formula  space group  system  theory  remark  result
MnGaGe  P4/nmm, no. 129  Ag dopant on a Mn site (Ag_Mn), 1/8 substitution  MS0  -  density of states within about 0.4 eV of the Fermi level 0.430 states/eV per atom; spin polarisation near the Fermi level -22.47 %; largest spin moment on one atom 3.379 μB
In3Ga5P8  Amm2  neutral Ga vacancy (site 2 of 3), 32-atom cell, from the pure elements  r2SCAN+D4  -  defect formation energy 4.67 eV
anti-ThCr2Si2-type La2BiO2  -  -  BLYP  -  density of states within about 0.4 eV of the Fermi level 0.183 states/eV per atom
Sn2HfZrS6  Pmc21, no. 26  -  PET-OMAD-S (machine-learned potential)  -  volume 23.0 Å³ per atom
HfV3C4  R-3m, no. 166  neutral Hf-on-vanadium antisite (Hf_V) (site 1 of 2), 32-atom cell, chemical potentials of the pure elements  DFT-PBEsol  -  defect formation energy -0.24 eV
(010) SrHOI surface  Pnma, no. 62  film thickness 4.2 Å  DFT-PBEsol  -  ionization potential 6.04 eV
LaCr2Si2C  P4/mmm, no. 123  neutral O interstitial (O_i), supercell of 24 atoms  DFT-r2SCAN  doubtful: the cells may be in different spin or electronic states, so their differences needn't come from the stated change  density of states within about 0.4 eV of the Fermi level 0.449 states/eV per atom
beta-MoSi2  P6222  V substituting for Si, 1 in 18  DFT-r2SCAN  doubtful: the moment doesn't fit the electron count, so bands are partly filled on this k-mesh  net spin moment of the cell 1.148 μB; largest spin moment on one atom 1.337 μB
CaMgPt2Al  -  thin (100)-oriented layer, thickness of about 10 Å, with substitution of the outermost Al by Ga  DFT-HSE06  -  work function 3.66 eV
La2Y2Al3Ga  P-4m2, no. 115  -  DFT-HSE06  doubtful: it includes the strain energy of another functional's geometry  energy of formation -0.52 eV per atom
CdHg2S2Se  C2, no. 5  neutral Se-site vacancy (V_Se), supercell of 24 atoms  SCAN+rVV10  -  computed widest gap near the Fermi level 1.508 eV; computed gap between filled and empty levels 1.508 eV
SrMg2Ir4Si4  I-42m, no. 121  neutral Ir-site vacancy (V_Ir), supercell of 33 atoms  DFT-PBEsol  -  density of states within about 0.4 eV of the Fermi level 0.336 states/eV per atom